Simulation summary

## amorphous InGaZnO4 (cooled at 270 K/ps), O atom (neighbours In at 2.06 Å (which has 4 O), In at 2.09 Å (6 O), Zn at 2.14 Å (5 O); 3.47 Å from the defect) at an O vacancy holding one H (charge 0; as H on metal; the missing O was bonded to 1 In, 1 Ga and 1 Zn; nearest metals Zn at 1.7 Å, In at 2.1 Å, Ga at 2.5 Å, Zn at 3.2 Å and Zn at 3.5 Å)
r²SCAN results
remark: a learned potential made the glass; this form is never the stable one in HSE06
s-channel spin population in the atom's projector augmented-wave sphere: 0.007 electrons
l = 1 projected spin population in the atom's PAW augmentation sphere: 0.118 electrons

## amorphous 1:2:1 indium-gallium-zinc oxide, O atom (neighbours Ga at 1.86 Å (which has 3 O), Ga at 2.01 Å (5 O), In at 2.14 Å (6 O), Zn at 2.21 Å (5 O); 3.04 Å from the defect) at an O vacancy (charge +1; the missing O was bonded to 1 In, 2 Ga and 1 Zn; nearest metals Ga at 1.8 Å, In at 2.4 Å, Ga at 2.4 Å, Zn at 2.4 Å and Ga at 3.5 Å)
LAK on r2SCAN geometries results
remark: a learned potential made the glass; this form is never the stable one in HSE06
s-channel spin population in the atom's projector augmented-wave sphere: 0.005 electrons
l = 1 projected spin population in the atom's PAW augmentation sphere: 0.058 electrons

## amorphous ternary oxide containing gallium and zinc in a mole ratio of 1 to 1, O atom (neighbours Ga at 1.90 Å (which has 4 O), Ga at 1.92 Å (4 O), Ga at 2.12 Å (4 O), Zn at 2.38 Å (5 O); 1.84 Å from the defect) at an O vacancy (charge +1; the missing O was bonded to 1 Ga and 2 Zn; nearest metals Ga at 1.6 Å, Zn at 1.6 Å, Zn at 2.5 Å, Ga at 3.3 Å and Ga at 3.3 Å)
HSE06 on r2SCAN geometries results
remark: a learned potential made the glass; this form is never the stable one in HSE06
s-channel spin population in the atom's projector augmented-wave sphere: 0.012 electrons
l = 1 projected spin population in the atom's PAW augmentation sphere: 0.075 electrons

## amorphous In-Ga-Zn oxide (In:Ga:Zn = 1:3:6), Zn atom (neighbours O at 1.90, 1.97 and 1.98 Å; nearest metal Ga at 2.79 Å; 1.99 Å from the defect) at an O vacancy (charge +1; the missing O was bonded to 1 Ga and 3 Zn; nearest metals Ga at 1.6 Å, Zn at 2.0 Å, Zn at 2.0 Å, Zn at 2.6 Å and Zn at 3.5 Å)
LAK on r2SCAN geometries results
remark: a learned potential made the glass; this form is never the stable one in HSE06
s-channel spin population in the atom's projector augmented-wave sphere: 0.016 electrons
l = 1 projected spin population in the atom's PAW augmentation sphere: 0.032 electrons
d contribution to the atomic spin moment inside the PAW sphere: 0.024 electrons

## amorphous 1:3:2 indium-gallium-zinc oxide, Ga atom (neighbours O at 1.83, 1.86, 1.88 and 1.93 Å; nearest metal Zn at 2.79 Å; 3.61 Å from the defect) at interstitial H (charge 0; as H on metal; nearest metals Zn at 1.7 Å, Ga at 2.8 Å, Ga at 2.8 Å, Zn at 3.0 Å and Zn at 3.1 Å)
HSE06 on r2SCAN geometries results
remark: a learned potential made the glass; the structure isn't a minimum in HSE06; this form is never the stable one in HSE06
s-channel spin population in the atom's projector augmented-wave sphere: -0.001 electrons
l = 1 projected spin population in the atom's PAW augmentation sphere: -0.001 electrons
d contribution to the atomic spin moment inside the PAW sphere: 0.001 electrons

## amorphous ternary oxide containing indium and zinc in a mole ratio of 1 to 2, Zn atom (neighbours O at 1.95, 1.98 and 1.99 Å; nearest metal Zn at 2.65 Å; 2.04 Å from the defect) at an O vacancy holding one H (charge 0; as H on metal; the missing O was bonded to 1 In and 3 Zn; nearest metals Zn at 2.0 Å, Zn at 2.2 Å, Zn at 2.3 Å, In at 2.4 Å and Zn at 2.7 Å)
LAK on r2SCAN geometries results
remark: a learned potential made the glass; it may ionize in a larger cell; this form is never the stable one in HSE06
s-channel spin population in the atom's projector augmented-wave sphere: 0.054 electrons
l = 1 projected spin population in the atom's PAW augmentation sphere: 0.057 electrons
d contribution to the atomic spin moment inside the PAW sphere: 0.009 electrons

## amorphous 2:1:3 indium-gallium-zinc oxide, O atom (neighbours In at 2.05 Å (which has 3 O), In at 2.14 Å (5 O), In at 2.18 Å (6 O); 3.24 Å from the defect) at an O vacancy (charge +1; the missing O was bonded to 2 In and 2 Zn; nearest metals In at 1.9 Å, Zn at 2.1 Å, In at 2.4 Å, Zn at 2.5 Å and Zn at 3.5 Å)
r²SCAN results
remark: a learned potential made the glass; this form is never the stable one in HSE06
s-channel spin population in the atom's projector augmented-wave sphere: 0.004 electrons
l = 1 projected spin population in the atom's PAW augmentation sphere: 0.056 electrons

## amorphous ternary oxide containing gallium and zinc in a mole ratio of 5 to 1, Ga atom (neighbours O at 1.87, 1.89, 1.89 and 1.96 Å; H at 1.74 Å; nearest metal Ga at 2.87 Å; 1.74 Å from the defect) at an O vacancy holding one H (charge 0; as H on metal; the missing O was bonded to 3 Ga; nearest metals Ga at 1.6 Å, Ga at 1.8 Å, Ga at 2.3 Å, Ga at 3.4 Å and Ga at 3.5 Å)
r²SCAN results
remark: a learned potential made the glass; this form is never the stable one in HSE06
s-channel spin population in the atom's projector augmented-wave sphere: 0.011 electrons
l = 1 projected spin population in the atom's PAW augmentation sphere: 0.012 electrons
d contribution to the atomic spin moment inside the PAW sphere: 0.006 electrons

## amorphous In-Zn oxide (In:Zn = 1:3), O atom (neighbours Zn at 1.90 Å (which has 3 O), Zn at 2.08 Å (4 O), Zn at 2.14 Å (4 O), In at 2.21 Å (5 O); 2.59 Å from the defect) at an O vacancy holding two H (charge +1; as two H on metals; the missing O was bonded to 2 In and 2 Zn; nearest metals Zn at 1.8 Å, Zn at 2.4 Å, In at 2.5 Å, In at 2.6 Å and Zn at 2.7 Å)
HSE06 on r2SCAN geometries results
remark: a learned potential made the glass; the structure isn't a minimum in HSE06; this form is never the stable one in HSE06
s-channel spin population in the atom's projector augmented-wave sphere: 0.001 electrons
l = 1 projected spin population in the atom's PAW augmentation sphere: 0.068 electrons